Calculated properties

Q: What does GFN1-xTB (tight binding) give for trigonal C1 Ge6 Si1 in P3m1, no. 156?
A: The density of states within about 0.4 eV of the Fermi energy is 0.144 states/eV per atom.

Task: estimate the DFT-LDA result for a two-dimensional (2D) nanosheet of monoclinic Pt1 S1 Se1 in P2$_1$/m, no. 11 (number of layers: 3).
Answer: ionization potential (IP) 5.12 eV